DFT results

Formula & Symmetry & Case & Functional & Remark & Specific surface energy [J m-2] & observed \\
\hline
Mg2Rh2Zn & P4/mbm & (101) surface, 13.2 Å film & r²SCAN & - & 1.7 & - \\
Ta2WO6 & P42/mnm & (001) surface, 16.9 Å film & PBEsol & - & 2.1 & - \\
lanthanum nickel silicide LaNi$_{3}$Si$_{2}$ & #194 & (10-10) surface plane, 10.2 Å film & SevenNet-l3i5 (machine-learned potential) & - & 1.5 & - \\
Li-Bi compound LiBi & #123 & (110) surface plane, 16.5 Å film & vdW-DF-C09 & doubtful & 0.6 & - \\
Cd1 Hg2 O6 Se1(100) & #2 & 11.9 Å film & WC & doubtful: it includes the strain energy of another functional's geometry & 0.7 & - \\
Sc-Au-Ag-Ga compound ScAu$_{2}$AgGa$_{2}$ & #164 & (11-20) surface plane, 6.7 Å film & PBEsol & - & 1.2 & - \\
TiV4Pt5 & P4/mmm & (110) surface, 7.6 Å film & optB88-vdW & doubtful: it includes the strain energy of another functional's geometry & 2.8 & - \\
aluminum (Al) & #213 & (001) surface plane, 5.2 Å film & CHGNet 0.3.0 (machine-learned potential) & - & 0.5 & Al (fcc, Fm-3m): mean surface energy 1.169 J/m² (polycrystal, ultrasonic measurement) \\
V3CoNi2 & P4/mmm & (110) surface, 7.1 Å film & PET-OMat-S (machine-learned potential) & - & 2.7 & - \\
C1 Hf5 N4(100) & #12 & 4.6 Å film & HSEsol & doubtful: it includes the strain energy of another functional's geometry & 3.0 & - \\
scandium aluminum nitride Sc$_{2}$AlN$_{3}$ & #11 & (100) surface plane, 5.3 Å film & PET-MAD-S 1.6 (machine-learned potential) & - & 3.7 & - \\
Ba1 I1 S1(010) & #12 & 12.7 Å film & PET-OMat-S (machine-learned potential) & - & 0.2 & - \\